Simulation summary

1. SrPdF6 in R-3m: PBEsol formation enthalpy -2.34 eV atom⁻¹
2. Cu2Pt in Fd-3m: rMS-RPBEl formation enthalpy -0.03 eV atom⁻¹
3. TaRuAl in P-62m: SevenNet-0 (machine-learned potential) formation enthalpy -0.52 eV atom⁻¹
4. Mg2Ir3Zn3 in Amm2: PBEsol formation enthalpy -0.23 eV atom⁻¹
5. In2Ga2STeSe2 in Pm: r²SCAN+D3(BJ) formation enthalpy -0.60 eV atom⁻¹
6. Zr4N2TeSe in P-6m2: N12 formation enthalpy -1.32 eV atom⁻¹
7. Cu2NiSiSe4 in Fmm2: PBEsol formation enthalpy -0.24 eV atom⁻¹
8. ScZrTi2Bi2 in I4mm: PBEsol formation enthalpy -0.41 eV atom⁻¹
9. NbW2Ir3 in P4/mmm: PET-OMat-S (machine-learned potential) formation enthalpy -0.37 eV atom⁻¹
10. In2AlNAs2 in Cm: vdW-DF3-opt2 formation enthalpy -0.26 eV atom⁻¹
11. Cd2GeSiAs3P in P1: PET-OMAD-S (machine-learned potential) formation enthalpy -0.09 eV atom⁻¹
12. ordered Mg0.25Cd0.75Te in P3m1: r²SCAN formation enthalpy -0.69 eV atom⁻¹